LiNbN2 [Fdd2] by r2SCANh → calculated bandgap 1.38 eV